First-principles data

A (11-20)-oriented surface of Ni$_2$SbTe$_2$ (P6$_3$/mmc) (t$_{film}$ = 7.8 Å) was studied in DFT (PBEsol), where its electron work function equals 4.73 eV.
Sc2AlN3 (P2/m) was studied in DFT (PBE), where its calculated largest gap near E$_F$ equals 0.436 eV and its calculated occupied-unoccupied gap equals 0.436 eV.
Within DFT-LDA, a neutral yttrium vacancy defect (v$_\text{Y}$) in YSc$_2$AlN$_4$ (R3m) (32-atom host supercell) is found to have an average outward displacement of the defect's nearest neighbors of 0.108 Å and a maximum host-atom displacement of 0.121 Å.
Within DFT (PBEsol), a slab model of the (110) surface of TiFeSb (~8 Å thick, outermost Ti replaced by Zn) is found to have an electron work function of 4.25 eV.
Within DFT (PBEsol), WTiIr$_2$O$_8$ (Immm) is found to have a cell volume per atom of 10.7 Å3/atom.
Within DFT (PBEsol), a neutral Sc vacancy in ScAlCTe (R3m) (28-atom cell, from the pure elements) is found to have a formation energy of 6.03 eV.
A (100)-oriented surface of Co$_2$NiSi$_6$ (I4/mmm) (t$_{film}$ = 5.7 Å) was studied in DFT (PBEsol), where its electron work function equals 4.94 eV.
A neutral nitrogen vacancy defect (v$_\text{N}$) (next to 2 Hf, 2 Ti and 2 Zr) in HfZr$_2$TiN$_4$ (I4/mmm) (32-atom host supercell) was studied in DFT (PBEsol), where its average outward displacement of the defect's nearest neighbors equals 0.054 Å and its maximum host-atom displacement equals 0.100 Å.
Within PW91, rhombohedral LaAlO$_3$ (R-3c) is found to have a calculated band-gap energy of 4.07 eV. When it is measured, the band gap is 5.6 eV (perovskite).
IrNiSi$_2$ (Pmm2) was studied in MACE-MPA-0 (machine-learned potential), where its polycrystalline shear modulus in the Voigt-Reuss-Hill approximation equals 69.44 GPa, its E$_{VRH}$ equals 184.5 GPa, its Poisson's ratio (Hill) equals 0.328, its longitudinal acoustic velocity (polycrystalline average) equals 5.190 km/s, its transverse sound velocity v$_t$ of the polycrystalline aggregate equals 2.624 km/s and its Debye temperature from elastic constants equals 376.0 K.
Within PBE+D3(BJ), a sheet of InSbSeTe2 (R3m) (1 layer) (remark: doubtful) is found to have an electron affinity (EA) of 4.80 eV.
Within DFT (PBE), a neutral copper-on-silicon antisite (Cu$_\text{Si}$) in ZrCuSiAs (P4/nmm) (32-atom host supercell) is found to have a mean density of states in a window of roughly ±0.4 eV centred on E$_F$ of 0.235 states/eV per atom.
A sheet of TaNbWSe4S2 (Cm) (2 layers) was studied in PBE+D3(BJ) (remark: doubtful), where its ionisation energy equals 5.53 eV.
Within r2SCAN meta-GGA, a slab model of the (110) surface of Cr$_2$Al (~8 Å thick, outermost Al replaced by Tl) is found to have an electron work function of 4.64 eV.
A neutral aluminum self-interstitial (Al$_\text{i}$) in NiAl$_4$ (R-3m) (supercell of 35 atoms, under aluminum-rich conditions) was studied in DFT (PBE), where its formation energy equals 1.92 eV.
Co$_4$AlGa$_3$ (Im-3m) was studied in DFT (PBE), where its mean density of states in a window of roughly ±0.4 eV centred on E$_F$ equals 0.560 states/eV per atom, its polycrystalline shear modulus in the Voigt-Reuss-Hill approximation equals 76.65 GPa, its E$_{VRH}$ equals 201.2 GPa, its max. Γ phonon freq. (computed cell) equals 333.4 1/cm, its ΔE$_{mix}$ vs. Pm-3m CoGa and Pm-3m CoAl equals -0.331 meV/atom and its Poisson's ratio (Hill) equals 0.312.